Calculated properties

crystal & space group & system & theory & remark & result \\
\hline
β-gallium sesquioxide & - & Mn$_\text{Ga}$ defect, charge -1, spin 5/2, on the Ga site with 6 O at a mean 2.00 Å, about Cs symmetry, nucleus: Mn with 6 O at 2.06 to 2.25 Å, part of the defect and with the most spin & hybrid DFT (HSE06) & not checked against measurements & quadrupole coupling eQVzz/h of ⁵⁵Mn 25.5 MHz; field-gradient asymmetry η 0.03 \\
zinc-blende SiGe & F-43m & interstitial Mn, an ordered alloy, charge 0, spin 3/2, about C3v symmetry, nucleus: Mn with 4 Si at 2.43 to 2.53 Å and 6 Ge at 2.77 to 2.86 Å, part of the defect and with the most spin & hybrid DFT (HSE06) & not checked against measurements; the ground state is unsure & quadrupole coupling eQVzz/h of ⁵⁵Mn 24.2 MHz; field-gradient asymmetry η 0.00 \\
Si (elemental silicon) & - & Au$_\text{Si}$-Mn$_\text{i}$, charge +1, spin 3/2, about C3v symmetry, nucleus: Mn with 9 Si at 2.51 to 2.77 Å and 1 Au at 2.57 Å, part of the defect and with the most spin & DD-PBE0 on HSE06 geometries & not checked against measurements; may be spin-contaminated; sensitive to the k-mesh & quadrupole coupling eQVzz/h of ⁵⁵Mn -32.4 MHz \\